Calculated properties

Q: What does r2SCAN+rVV10//rev-vdW-DF2 give for CH$_3$ on Me-amd-precovered Al/Ni-terminated NiAl(110) (3.0 Me-amd/nm²) (1.64 nm² cell, Me-amd: N,N'-dimethylacetamidinate) (remark: the same calculation in rev-vdW-DF2 missed its lab check on clean surfaces; the clean surface's cell may differ in width)?
A: The change in adsorption energy relative to the clean surface (positive = weaker binding) is 0.05 eV.

Task: estimate the r2SCAN on HSE06 geometries result for a nearest-neighbor F$_\text{O}$–Al$_\text{Si}$ pair in zircon-type ZrSiO$_4$ (charge -1, spin 1/2, about Cs symmetry, nucleus: Al with 3 O at 1.70 to 1.71 Å and 1 F at 1.74 Å, part of the defect, 3.86 Å from the atom with the most spin).
Answer: integrated spin magnetization in the atom's Voronoi volume 0.001 electrons

Task: estimate the r2SCAN result for a Ga atom (bonded to 4 O at 1.82 to 1.88 Å) in a-In–Ga–Zn–O with cation ratio In:Ga:Zn = 3:2:1 (no defects, quench #4) (remark: such values missed their lab check; a learned potential made the glass).
Answer: nuclear quadrupole coupling constant C_Q of ⁷¹Ga 9.9 MHz and asymmetry parameter of the nuclear quadrupole interaction 0.83

Task: estimate the PBEsol result for Ir migration in bulk fcc Rh (remark: the same calculation in r2SCAN missed its lab check).
Answer: sum of migration energy and any defect formation energy 4.44 eV

Q: What does HSE06 give for the Ge$_\text{Zn}$ defect in ZnTe [F$\bar{4}$3m, No. 216] (charge state q = 0) (remark: from a small supercell, whose images affect the defect strongly)?
A: The germanium–tellurium distance for the 4 closest tellurium neighbors is 2.85 Å and the spring constant along the Ge–Te axis for each of the 4 nearest Te atoms is 3.6 eV/Å².

Task: estimate the transition-state theory on r2SCAN+rVV10 result for the reaction Bi (second layer) + Si (top layer) → Bi (top layer) + Si (second layer) (direct exchange between the top two layers; the two bonded atoms swap places directly, with no adatom or vacancy to help) on biaxially strained (+3.0%) clean Si(001)-(2×1) (surface cell area 2.51 nm²) (remark: not checked against measurements; a bare dimer is flat rather than buckled in some state; its electronic state is in doubt; on this stretched face a flat dimer may be lower).
Answer: log10 k (s⁻¹) for barrier crossing starting from an intermediate, 400 °C 7.8, log10 k (s⁻¹) for barrier crossing starting from an intermediate, 600 °C 9.0, log10 k (s⁻¹) for barrier crossing starting from an intermediate, 800 °C 9.7 and log10 k (s⁻¹) for barrier crossing starting from an intermediate, 1000 °C 10.2

Task: estimate the r2SCAN on HSE06 geometries result for S on O's site in beta-Ga2O3 [C2/m] (charge +3, spin 1/2, on the O site with 3 Ga at a mean 1.91 Å, about C1 symmetry, nucleus: S with 1 O at 1.58 Å and 2 Ga at 2.36 to 2.51 Å, part of the defect and with the most spin) (remark: this charge is never the stable one).
Answer: C$_Q$(³³S) 40.6 MHz and integrated spin magnetization in the atom's Voronoi volume 0.550 electrons

Q: What does HSE06 give for the Ir$_\text{Mg}$ defect in ordered Mg$_{0.75}$Cd$_{0.25}$Te [P$\bar{4}$3m, No. 215] (ordered compound, μ$_i$ set to the pure elements) (remark: a hybrid suits this metal reservoir poorly; not checked against measurements)?
A: The E$_{form}$ (E$_F$ at midgap) is 3.82 eV, the equilibrium charge state for a mid-gap Fermi level is 0.00 e, the formation energy (charge +2, Fermi level at VBM) is 2.90 eV, the formation energy (charge +1, Fermi level at VBM) is 3.10 eV, the formation energy (charge 0, Fermi level at VBM) is 3.82 eV and the formation energy (charge -1, Fermi level at VBM) is 5.84 eV.

Task: estimate the HSE06 result for the W$_\text{i}$ defect in cubic GaAs (charge +3, spin 3/2, about Td symmetry, nucleus: As with 4 Ga at 2.37 to 2.47 Å, 5.06 Å from the atom with the most spin, mean of 4 alike) (remark: the isotropic part lacks core polarization; in a test radical the isotropic part was over 25% off the all-electron value).
Answer: isotropic hyperfine coupling to arsenic-75 8.89 MHz and ⁷⁵As anisotropic hyperfine constant b (A∥ = a + 2b) 2.18 MHz

Task: estimate the r2SCAN+rVV10 result for the band of the Hf-O stretch of O bonded to Hf and Si (mixed with the Hf-O stretch of OH bonded to Hf; one mode per cell) at the reacting site after the step Hf-O-H* + SiH(NMe2)3 → Hf-O-SiH(NMe2)2* + HNMe2 (earlier: HfCl4 binds at O-H and loses Cl as HCl, then H2O replaces the grafted group's Cl with OH, releasing HCl (three times)) on α-cristobalite SiO2(101) with 4.9 single silanols per nm² (1.6 nm² cell) (remark: not checked against measurements; the product may have lower forms; less sure, as it couples to atoms that were held).
Answer: IR intensity per cell with the field normal to the surface 1.6 km/mol

Task: estimate the r2SCAN+rVV10 result for a C atom (bonded to H and 2 O) of intact adsorbed HCOOH on hydroxyl-covered monoclinic HfO$_2$(001) with a bridging OH density of 7.6 × 10¹⁴ cm⁻² (surface coverage 0.95 nm⁻²) (remark: at best metastable, as a reacted form is lower).
Answer: r(C-H) 1.10 Å, smallest bonded C–O distance 1.24 Å, length of the longest carbon–oxygen bond 1.29 Å and vertical distance above the highest heavy atom of the adsorbate-free surface 2.0 Å

Q: What does PBEsol on rescaled r2SCAN geometries give for cleavage through a sheet of Y on Cu sites in the (100) plane of Cu [Fm-3m] (3.92 Y per nm² or 1 per 4 primitive cells of the plane, neutral cell, cut between atomic planes 1.79 Å apart) (remark: not checked against measurements)?
A: The relaxed work of separation W$_{sep}$ (both surfaces combined) is 2.45 J/m^2.